Computed values

compound  symmetry  case  functional  computed band-gap energy [eV]
As₄CdIn₄Se  R3m  (11-20) surface, 4.3 Å thick layer  DFT-HSE06  2.18